| Crystal | Case | Functional | Remark | Result |
|---|---|---|---|---|
| free-standing θ-Al<sub>2</sub>O<sub>3</sub>(001) slab (C2/m) with 6 cation layers | indices referred to a 11.8 × 2.9 × 5.6 Å cell, in-plane lattice parameters optimized, as-cut areas used, clean surfaces | r2SCAN+rVV10 | not checked against measurements | mean cation–O bond length for 4-coordinate O at the surface 1.98 angstrom; mean QTAIM charge of surface O with 4 nearest-neighbour cations -1.68 e |
| a free-standing (10-10) film of 4 cation layers cut from hexagonal (P-3m1) La2O3 | indexed on a 3.9 × 3.9 × 6.1 Å cell, 2×1 cell, with 2 H2O taken up on each face per 48 Å² cell | r2SCAN+rVV10 | not checked against measurements; sensitive to the arrangement of H | average bond length of 4-fold coordinated O at the surface with the higher vacuum level 2.39 angstrom; ⟨q<sub>Bader</sub>⟩ of O bound to 4 cations at the higher-E<sub>vac</sub> surface -1.36 e; average bond length of 5-fold coordinated O at the surface with the higher vacuum level 2.58 angstrom; ⟨q<sub>Bader</sub>⟩ of O bound to 5 cations at the higher-E<sub>vac</sub> surface -1.39 e; average bond length d of OH with 2 cation neighbors on the higher-vacuum-level side 2.46 angstrom; ⟨q<sub>Bader</sub>⟩ for OH coordinated by 2 cations on the higher-E<sub>vac</sub> surface -0.76 e |